DFT results

At the HSEsol level, antiperovskite Sr3SnO (space group Pm-3m) (remark: doubtful: the gap is so narrow that the bands may be crossed or inverted) shows a calculated minimum direct energy gap of 0.126 eV.
According to DD-r2SCANH, Al2 Ga1 P3 (space group I-4m2) (+2% (001) biaxial strain, out-of-plane dimension fixed) has a calculated minimum direct energy gap of 2.562 eV.
At the r2SCAN0 level, Au1 In3 Sb2 Te2 (space group P-4m2) shows a calculated minimum direct energy gap of 0.818 eV.
At the HSE level, Al1 As4 Ga1 In4 P2 (space group Cm) shows a calculated minimum direct energy gap of 0.964 eV.